{"compound": "LiAl5As4TeSe", "space_group": "Pmc21, no. 26", "method": "r2SCAN+rVV10", "net magnetic moment [μB/atom]": 0.00}
{"compound": "AuSnF9", "space_group": "P-3, no. 147", "system": "(0001) facet", "method": "r2SCAN+rVV10", "semilocal ionisation energy [eV]": 10.12, "semilocal electron affinity [eV]": 8.11}
{"compound": "In2SbAs", "space_group": "P212121, no. 19", "system": "(201) facet", "method": "r2SCAN+rVV10", "surface energy [J/m2]": 0.52}
{"compound": "Rh2As", "space_group": "Fm-3m", "system": "(210) surface", "method": "DFT (r2SCAN)", "surface energy [J/m2]": 1.77}
{"compound": "ThCoGe2", "space_group": "Cmcm", "system": "(131) surface, no spin", "method": "DFT (r2SCAN)", "work function [eV]": 3.95}
{"compound": "CaHf4Nb6Sn4C8", "space_group": "P2/m", "method": "DFT (r2SCAN)", "density [g/cm³]": 8.52, "cohesive energy [eV/atom]": 6.79, "states at Fermi level [per eV per atom]": 0.211}
{"compound": "CaGaAlO4", "space_group": "Imma, no. 74", "system": "(121) facet", "method": "DFT (r2SCAN)", "surface energy [J/m2]": 0.99}
{"compound": "FeCo3B2", "space_group": "Fmm2", "method": "DFT (r2SCAN)", "volume [Å³/atom]": 8.7}
{"compound": "KBaScMoO6", "space_group": "P63mc", "method": "DFT (r2SCAN)", "volume [Å³/atom]": 14.4}
{"compound": "CeSmN2", "space_group": "R-3m", "method": "DFT (r2SCAN)", "remark": "4f moments left out; the magnetic order is undecided", "net magnetic moment [μB/atom]": 0.00}
{"compound": "CaTbFeCoSi4", "space_group": "P21/m, no. 11", "method": "DFT (r2SCAN)", "formation energy [eV/atom]": -0.58}
{"compound": "beta-Rb2C2O4", "system": "(011) facet", "method": "DFT (r2SCAN)", "surface energy [J/m2]": 0.23}
{"compound": "Ca3CdZnAs2S2", "space_group": "R3m, no. 160", "method": "DD-RSH-CAM with spin-orbit coupling", "calculated band gap [eV]": 1.80}
{"compound": "Na2ScInSe4", "space_group": "P2/m", "method": "DFT (r2SCAN)", "bulk modulus [GPa]": 45}
{"compound": "Pt4Cu3", "space_group": "R-3m, no. 166", "method": "DFT (r2SCAN)", "shear modulus [GPa]": 79, "Young's modulus [GPa]": 213}
{"compound": "vulcanite CuTe", "space_group": "Pmmn", "system": "(001) surface", "method": "r2SCAN+D4", "surface energy [J/m2]": 0.16}